Simulation summary

ZnInGaO4 (R3m), Ag on Zn's site, ordered model, charge +1 / GGA-PBEsol (remark: its small supercell probably lowers the symmetry) / distance from Ag to O (the nearest O): 2.00 Å / stretching force constant between Ag and O (the nearest O): 10.7 eV/Å² / distance from Ag to O (the 2nd nearest O): 2.04 Å / stretching force constant between Ag and O (the 2nd nearest O): 8.2 eV/Å² / distance from Ag to O (the 3rd to 4th nearest O): 2.16 Å / stretching force constant between Ag and O (the 3rd to 4th nearest O): 3.7 eV/Å²